Simulation summary

r²SCAN run on rhombohedral Ba₃Lu₄O₉(0001) slab (R32), terminated by Lu over 3 O, from the bulk band edges finished: IP = 2.07 eV
r²SCAN run on cubic Mn₂VGe(111) slab (Fm-3m), terminated by half a layer of Mn over Ge and, on the other side, terminated by half a layer of Mn over V finished: mean E_surf = 1.75 J/m², tensile surface stress averaged over both faces and all in-plane directions = 1.3 N/m
HSE run on cubic GaAl₃P₄ (P-43m), oxygen on the phosphorus site (O_P) finished: zero-phonon line energy E_ZPL for capture of a hole by the defect with charge 0 = 1.69 eV, relaxation energy E_rel (hole capture, initial charge 0) = 0.55 eV, ⟨ħω⟩ (h⁺ capture, initial q = 0) = 33 meV, lower bound on the Huang–Rhys factor S for hole capture in charge state 0 = 16.6, crossing-point barrier for nonradiative multiphonon hole capture by the center in charge state 0 = 0.59 eV, emission peak energy for radiative hole capture in charge state 0 = 1.14 eV
r²SCAN run on hexagonal EuAgP(0001) slab (P6₃/mmc), terminated by half a layer of Eu over AgP finished: Eu magnetic moment (topmost sites, within atomic spheres) = 6.91 Bohr magnetons
r²SCAN run on orthorhombic LaCrS₃(101) slab (Pnma), terminated by S over La, from the bulk band edges finished: EA = 4.66 eV
HSE run on Cd2P2O7 (P-1), (011) surface, ending in half a plane of O over Cd, from the bulk band edges finished: EA = 3.80 eV
r²SCAN run on AgBiFe2O6(O2) (P1), (-112) surface, ending in Bi over O, from the bulk band edges finished: IP = 5.29 eV
r²SCAN run on tetragonal AgZn₂GaS₄(101) slab (I-42m), terminated by half a layer of Ag over S finished: vertical relaxation of surface silver (negative towards the centre of the slab) = -0.73 Å
r2SCAN+rVV10 run on triclinic C₁₅H₁₃ClN₂O₂S (P-1), small hole polaron finished: self-trapping energy E_ST = 0.10 eV, height of the level above the top of the valence band = 0.33 eV, lattice distortion energy = 0.23 eV
r2SCAN with HSE06 band edges run on B1 BaO, barium vacancy (V_Ba) finished: zero-phonon energy for electron capture at a centre of charge -1 = 2.57 eV, E_rel (e⁻ capture at q = -1) = 0.68 eV, ⟨ħω⟩ (e⁻ capture, initial q = -1) = 35 meV, Huang–Rhys factor (lower bound) for electron capture in the -1 charge state = 19.5, classical electron capture barrier ΔE_b (initial charge -1) = 1.31 eV, free-to-bound emission peak (radiative electron capture, initial q = -1) = 1.89 eV
r2SCAN with HSE06 band edges run on alpha-AlF3 (R-3c), Ti on Al's site finished: FWHM at 300 K of the luminescence from hole capture by a centre of charge 0 = 0.89 eV
r2SCAN+rVV10 run on Sn2P2O7 (C2/c) finished: nearest-neighbour P–O distance = 1.51 Å, nearest-neighbour Sn–O distance = 2.09 Å
HSE run on monoclinic HfO₂ (P2₁/c), indium–vacancy complex (In_Hf–V_O) (remark: the host may rearrange around In_Hf(+1)) finished: binding energy of the complex for Fermi level at the host's own trapped hole's level (positive if bound) = 0.44 eV
r2SCAN on a learned potential's paths run on SrRhZn3 (P4/nmm), Sr migration by the vacancy mechanism, path: the easiest that leads in all three directions finished: E_m (3D) = 1.78 eV
r2SCAN+rVV10 run on Ba6Sn2NF (Fm-3m), (100) surface, ending in Ba over 2 Sn and, on the other side, ending in Ba4NF over BaSn2 finished: mean E_surf = 0.73 J/m², tensile surface stress averaged over both faces and all in-plane directions = 0.6 N/m
HSE run on alpha-FeP₄(001) slab (P2₁/c), terminated by half a layer of P over P, 2 P and Fe, from the bulk band edges finished: EA = 3.85 eV
r²SCAN run on CuGaₓB₁₋ₓSe₂ (x = 0.625) (I-42d), random-alloy phase finished: atomic volume = 19.9 Å^3/atom
r²SCAN run on HfZrAs2Te2 (Imm2), (001) surface, ending in Te over Hf finished: workfunction = 5.54 eV
r²SCAN run on SmPd2Ge2 (I4/mmm), (101) surface, ending in half a plane of Sm over Pd finished: surface energy γ = 1.35 J/m²
r²SCAN run on monoclinic Cu₂Al₂SeS₃(110) slab (C2), terminated by Cu over S and Cu, from the bulk band edges finished: IP = 5.34 eV
HSE run on rhombohedral Mg₃TeO₆ (R-3), native tellurium interstitial (Teᵢ) finished: (4+/3+) CTL above the VBM = 2.84 eV, (4+/3+) CTL below the CBM = 2.26 eV, (3+/2+) CTL above the VBM = 2.92 eV, (3+/2+) CTL below the CBM = 2.18 eV
r²SCAN run on cubic YNi₄In(100) slab (F-43m), terminated by half a layer of Y over 2 Ni finished: isotropic surface stress f (tensile positive) = 2.4 N/m
r²SCAN run on hexagonal CaPt₃Ga₂(0001) slab (P6/mmm), terminated by CaGa₂ over 3 Pt finished: workfunction = 4.24 eV
r2SCAN with HSE06 band edges run on SrLuCuS3 (Cmcm), Zr on Lu's site (remark: further charges may be stable) finished: (+/0) CTL above the VBM = 1.64 eV, donor ionization energy (+/0) = 0.63 eV